Simulation summary

Within harmonic transition-state theory on optB88-vdW//rev-vdW-DF2, the reaction Ru(CH2CHCHCH2)(PhEt)* → Ru(PhEt)* + CH2CHCHCH2* on Ru(0001) precovered with 7.5 O per nm² (1.59 nm² cell, PhEt: ethylbenzene) (remark: the same calculation in rev-vdW-DF2 missed its lab check on clean surfaces' barriers; an adsorbate's ring lies on the surface, and has nearly left its metal; an adsorbed state may be short-lived; the barrier may be far too high, as the path may not begin at the reactant's lowest pose; DFT didn't follow the whole path; the saddle is mainly another motion than the bond's breaking; may be too fast, as any rise to the separated fragments isn't counted) is found to have a decadic logarithm of the forward rate coefficient in s⁻¹ at 200 °C of -6.8, a decadic logarithm of the forward rate coefficient in s⁻¹ at 300 °C of -2.9 and a decadic logarithm of the forward rate coefficient in s⁻¹ at 400 °C of -0.2.

A substrate-free layer, 0.61 nm thick, parallel to the (001) plane of PdSi [Pnma, No. 62] (atomic layers: 8, termination: Si on Pd (both faces), unrelaxed first interlayer spacing: 0.73 Å, temperature: 300 K, current direction: [100]) was studied in PBEsol on rescaled r²SCAN geometries (remark: not checked against measurements), where its width-normalized ballistic conductance at ΔE_F = -0.2 eV equals 3.16 G₀/nm, its width-normalized ballistic conductance at ΔE_F = -0.1 eV equals 2.83 G₀/nm, its width-normalized ballistic conductance at ΔE_F = +0.1 eV equals 3.80 G₀/nm and its width-normalized ballistic conductance at ΔE_F = +0.2 eV equals 3.74 G₀/nm.

An ordered monolayer of the phosphonic acid C18H39O3P (R-PO(OH)2 → RPO3H* + H*, R = octadecyl, H* on a surface anion) on bare tetragonal SrTiO3(001), TiO2-ended (2.2 molecules/nm², 2 per cell) was studied in rev-vdW-DF2 (remark: this kind of calculation missed its lab check; such tilts were far too large), where its average cant angle of the tails, measured from the surface normal equals 66.5 deg.

Within r²SCAN on r²SCAN+rVV10 geometries, an N atom (in C9H24HfN3; bonded to 2 C and Hf, and to Mo of the surface) of reacted Hf(NEtMe)4 (split into C9H24HfN3 (on Mo and O) and C3H8N (on Mo)) on Mo(110) surface with a 1/2 ML (2×1) oxygen overlayer in threefold sites (surface coverage 0.55 nm⁻²) (remark: other products may be lower) is found to have a ground-state partial charge on N from Bader analysis of -1.27 e, a final-state partial charge on N from Bader analysis, including the charge of the core hole of -1.20 e and a ΔN_Bader of the adsorbate (core-hole state minus ground state, overestimates charge transfer) of 0.48.

Within HSE, N substituting for O, with H added, near the a-Al2O3/a-InGaZnO4 interface (in the amorphous Al2O3, 2.7 Å away from interface 1) (remark: one site in one model; shallow levels aren't counted; the passivant doesn't stay bonded at the defect; includes a wider rearrangement of the stack; a more oxidized form may be more stable; its depth differs with its charge) is found to have a stable charge state q at E_F = E_V (amorphous InGaZnO4) of 6 e and a thermodynamically stable charge state for E_F at the a-InGaZnO4 CBM of 0.00 e.

Within LAK with a full core hole on r²SCAN geometries, an O atom (neighbours Ga at 1.96 Å (which has 4 O), Ga at 1.98 Å (4 O), Zn at 1.98 Å (4 O), Zn at 2.24 Å (4 O); 2.81 Å from the defect) at an O vacancy (charge +2; the missing O was bonded to 2 Ga and 2 Zn; nearest metals Zn at 2.1 Å, Ga at 2.5 Å, Zn at 2.5 Å, Ga at 3.3 Å and Ga at 3.3 Å) in amorphous indium gallium zinc oxide with an atomic ratio of In:Ga:Zn = 1:3:6 (1 eV broadening applied, energy calibrant: measured ZnO peak) (remark: not checked against measurements; a learned potential made the glass; includes a lasting rearrangement of the glass) is found to have an oxygen K-edge photoabsorption cross section at peak 1 of 3 of 1.12 Mb, a σ_peak (O K-edge, 2nd of 3 peaks) of 1.00 Mb and a σ_peak (O K-edge XAS, peak 3 of 3) of 0.46 Mb.

Within DD-r²SCAN, a H interstitial defect (H_{i}) in 2H-MoS2 [P63/mmc, No. 194] (spin magnetic moments of 0 and 1 μB in charge states +1 and 0, respectively) (remark: one vibration describes it poorly; such barriers missed their lab check, and real ones can be far lower) is found to have a classical hole trapping barrier from configuration-coordinate potential energy curves, defect charge 0 before capture of 0.12 eV.

A C atom (bonded to H, 2 C and Ru; one of 7 alike) of intact adsorbed Ru(EtCp)2 on amorphous HfO2 with 6.7 F per nm² (coverage 0.84 per nm²) was studied in r²SCAN+rVV10 (remark: one small patch, and a learned potential made the glass; the surface is metastable, as it has a lower form), where its C–H bond length equals 1.08 Å, its length of the C–C bond equals 1.43 Å, its C–Ru bond length equals 2.19 Å and its z coordinate relative to the highest non-hydrogen atom of the slab without adsorbate equals 2.9 Å.